Simulation summary

AlFe7 in No. 139; PBEsol (remark: without LO-TO splitting); highest Γ-point phonon frequency 375 cm⁻¹
W4NiRhAl6 in P-3m1; PET-OMat-S (machine-learned potential) (remark: without LO-TO splitting); highest Γ-point phonon frequency 561 cm⁻¹
Gd6UO12 in R-3; PBEsol (remark: without LO-TO splitting); highest Γ-point phonon frequency 704 cm⁻¹
Ga3PAs2 in I-4m2; PBEsol (remark: without LO-TO splitting); highest Γ-point phonon frequency 347 cm⁻¹
Co2Si3W in No. 115; SOGGA (remark: without LO-TO splitting); highest Γ-point phonon frequency 415 cm⁻¹
CrNi4Se8 in No. 216; PET-OMat-S (machine-learned potential) (remark: not the ground state; without LO-TO splitting); highest Γ-point phonon frequency 265 cm⁻¹
BiScTe in No. 129; PET-OMAD-S (machine-learned potential) (remark: without LO-TO splitting); highest Γ-point phonon frequency 201 cm⁻¹
Ba2WAlO6 in Fm-3m; PBEsol (remark: without LO-TO splitting); highest Γ-point phonon frequency 776 cm⁻¹
TiAl8 in I4/mmm; EAM (force field) (remark: without LO-TO splitting); highest Γ-point phonon frequency 254 cm⁻¹
HfPo in No. 194; PBEsol (remark: without LO-TO splitting); highest Γ-point phonon frequency 141 cm⁻¹
AsBGaP in No. 160; LDA (remark: without LO-TO splitting); highest Γ-point phonon frequency 724 cm⁻¹
Se4SiZn2 in No. 227; LDA (remark: without LO-TO splitting); highest Γ-point phonon frequency 358 cm⁻¹